AlBe2LiO4 in No. 166 was studied in DFT (r2SCAN), where its compression modulus equals 181 GPa.
Within DFT (r2SCAN), Co4HSc2 in No. 160 is found to have a compression modulus of 138 GPa.
Within r²SCAN+U, Mn3O6W in No. 146 is found to have a compression modulus of 144 GPa.
Within r²SCAN+D4, Bi2Sb2Se3 in No. 166 is found to have a compression modulus of 33 GPa.
Within r²SCAN+rVV10, BiSeTeTl in No. 166 is found to have a compression modulus of 39 GPa.
Co2Mn2O10PV in No. 5 was studied in r²SCAN+U, where its compression modulus equals 127 GPa.
Ca2Bi2SiO4(PO4)2 in P1 was studied in r²SCAN+rVV10, where its compression modulus equals 51 GPa.
Within DFT (r2SCAN), Be15SiB2C6 in Pmmn is found to have a compression modulus of 194 GPa.
Within r²SCAN+rVV10, I2Te2Th in No. 2 is found to have a compression modulus of 16 GPa.
Within DFT-PBEsol, HfCrAs in Pnma is found to have a compression modulus of 162 GPa.
Within DFT-PBEsol, FePd3Si2 in No. 11 is found to have a compression modulus of 198 GPa.
Within r²SCAN+U, CaFe4O12V2 in No. 160 is found to have a compression modulus of 136 GPa.
Al2Cl8NbO4W in No. 12 was studied in r²SCAN+U+rVV10, where its compression modulus equals 46 GPa.
Within DFT (r2SCAN), Al5Gd3O12 in No. 164 is found to have a compression modulus of 192 GPa.
Within r²SCAN+rVV10, BaBiCs in No. 216 is found to have a compression modulus of 17 GPa.
Within DFT (r2SCAN), Ba3F3N in No. 11 is found to have a compression modulus of 47 GPa.